{"formula": "gas-phase reaction SnH2Br2 → SnHBr2 + H", "xc": "PBE0-D3(BJ)", "Sn-H distance to the leaving ligand in the reactant [Å]": 1.699, "total Wiberg-Mayer bond order to the leaving ligand": 0.90, "relaxed force constant of the bond that breaks [N/m]": 228, "Bader charge on the leaving ligand in the reactant [e]": -0.29, "electronic dissociation energy to unrelaxed fragments [kJ/mol]": 297}
{"formula": "gas-phase reaction SnHCl3 → SnCl3 + H", "xc": "PBE0-D3(BJ)", "Sn-H distance to the leaving ligand in the reactant [Å]": 1.694, "total Wiberg-Mayer bond order to the leaving ligand": 0.86, "relaxed force constant of the bond that breaks [N/m]": 234, "Bader charge on the leaving ligand in the reactant [e]": -0.26, "electronic dissociation energy to unrelaxed fragments [kJ/mol]": 291}
{"formula": "gas-phase reaction SnH3I → SnH2I + H", "xc": "PBE0-D3(BJ)", "Sn-H distance to the leaving ligand in the reactant [Å]": 1.703, "total Wiberg-Mayer bond order to the leaving ligand": 0.93, "relaxed force constant of the bond that breaks [N/m]": 224, "Bader charge on the leaving ligand in the reactant [e]": -0.32, "electronic dissociation energy to unrelaxed fragments [kJ/mol]": 309}